With r2SCAN, we obtain for N3NbTa (R-3, #148) a B0 of 291 GPa.

Calculations on Co9FeMnSn6ZnZr6 (P1, #1) with r2SCAN (remark: the magnetic order is undecided) yield a net magnetization of 0.01 μ_B/atom.

With r2SCAN+rVV10, we obtain for K6LiNa2S6Sb3Se6 (Fmm2, #42) a mass density of 3.36 g/cc and a cohesive energy of the solid of 3.19 eV per atom.

Calculations on the (001) O9S2Sb2 surface (C2, #5) with PBEsol yield a valence band maximum below the vacuum level of 6.44 eV.

With r2SCAN, we obtain for ordered Hg0.5Cd0.5Te (R3m, #160) an atomic volume of 35.3 Å³/atom.

Calculations on Ag6SiZn2 (P-62m, #189) with r2SCAN yield a mass density of 9.21 g/cc, a signed distance to the hull of all other phases (positive above) of 66 meV atom⁻¹, a cohesive energy of the solid of 2.72 eV per atom and an electronic DOS g(EF) of 0.22 per eV per atom.

Calculations on GaSbS (Pbam) with r2SCAN+rVV10 yield a maximum phonon frequency ω_max at the Gamma point (no NAC) of 348 1/cm, a position of the strongest IR band of 253 1/cm, an IR intensity ratio I_max/ΣI of 43 %, a band strength A of the most intense infrared absorption of 314 km/mol per formula unit and a volume-normalized sum of all IR mode intensities of 9.38 km/mol per Å³.

Calculations on Os2TiAl (Fm-3m) with PBEsol yield a mass density of 13.58 g/cc, a signed distance to the hull of all other phases (positive above) of 2 meV atom⁻¹ and an electronic DOS g(EF) of 0.66 per eV per atom.

Calculations on Mg2ZnV2O8 (P21) with HSE06 yield a BTE-calculated κ_latt in the direction of easiest heat flow at 300 K (DFT-HSE06) of 2.98 W/m·K.

Calculations on fluorite-type NiSi2 with r2SCAN yield a net magnetization of 0.00 μ_B/atom.

With r2SCAN, we obtain for ordered HfTe0.75Se1.25 (Pm, #6) a ΔHf of -1.35 eV per atom.

Calculations on CPa (P6_3/mmc, #194) with r2SCAN yield a net magnetization of 0.00 μ_B/atom.

With r2SCAN, we obtain for Hf2N4Zr (Fd-3m, #227) a calculated bandgap energy of 1.15 eV.

Calculations on TaNb9O (P4/mmm) with r2SCAN yield a ΔHf of -0.28 eV per atom.

With r2SCAN, we obtain for AgCdCu4Se4Sn2Te4 (P-42m, #111) an ω_log (r2SCAN) of 8.3 meV and a r2SCAN-calculated λ × mean-squared phonon energy of 26 meV².

With r2SCAN+rVV10, we obtain for InTe3 (Im-3m) a net magnetization of 0.00 μ_B/atom.